Calculated properties

DFT-PBEsol run on single Ir adatom at a close-packed step on vicinal Rh(100) (remark: the same calculation in r2SCAN+rVV10 missed its lab check on barriers) finished: hopping barrier on the upper terrace = 1.286 eV, hopping barrier along the step's foot = 0.950 eV, barrier for descending the step by a hop, from its upper edge = 1.627 eV, Ehrlich-Schwoebel barrier by a hop (descent saddle less terrace saddle) = 0.434 eV, barrier for descending the step by exchange, from its upper edge = 0.962 eV, Ehrlich-Schwoebel barrier by exchange (descent saddle less terrace saddle) = -0.231 eV
r²SCAN+rVV10 run on a single Ru adatom at a B step (with a triangular microfacet), with Co in every third site of its edge, of Ru(0001) (remark: this method missed its lab check on barriers; the program warned about an electronic state; functionals disagree on its spin; the added element's arrangement is assumed) finished: hopping barrier on the upper terrace = 0.596 eV, hopping barrier along the step's foot = 0.612 eV, barrier for descending the step by a hop, from its upper edge = 0.744 eV, Ehrlich-Schwoebel barrier by a hop (descent saddle less terrace saddle) = 0.369 eV, barrier for descending the step by exchange, from its upper edge = 0.197 eV, Ehrlich-Schwoebel barrier by exchange (descent saddle less terrace saddle) = -0.178 eV
r²SCAN+rVV10 run on lone copper adatom at a B step on Cu(111) whose edge has tungsten in every second site (remark: this method missed its lab check on barriers; the added element's arrangement is assumed) finished: hopping barrier on the upper terrace = 0.049 eV, barrier for descending the step by a hop, from its upper edge = 0.284 eV, Ehrlich-Schwoebel barrier by a hop (descent saddle less terrace saddle) = -0.012 eV, barrier for descending the step by exchange, from its upper edge = 0.001 eV, Ehrlich-Schwoebel barrier by exchange (descent saddle less terrace saddle) = -0.296 eV
RPBE run on single ruthenium adatom at an A-type step, with its square microfacet, on Ir(111) (remark: the same calculation in r2SCAN+rVV10 missed its lab check on barriers; functionals disagree on its spin) finished: hopping barrier on the upper terrace = 0.291 eV, hopping barrier along the step's foot = 1.041 eV, barrier for descending the step by a hop, from its upper edge = 0.547 eV, Ehrlich-Schwoebel barrier by a hop (descent saddle less terrace saddle) = 0.015 eV, barrier for descending the step by exchange, from its upper edge = 0.535 eV, Ehrlich-Schwoebel barrier by exchange (descent saddle less terrace saddle) = 0.003 eV
DFT-PBEsol run on single Mg adatom at a close-packed step on vicinal Mo(110) (remark: the same calculation in r2SCAN+rVV10 missed its lab check on barriers) finished: hopping barrier on the upper terrace = 0.195 eV, hopping barrier along the step's foot = 0.242 eV, barrier for descending the step by a hop, from its upper edge = 0.602 eV, Ehrlich-Schwoebel barrier by a hop (descent saddle less terrace saddle) = 0.524 eV